Simulation summary

crystal; symmetry; functional; remark; mean Fermi velocity [10⁵ m/s]
GaZn; P4/mmm, No. 123; r²SCAN; doubtful; 13.78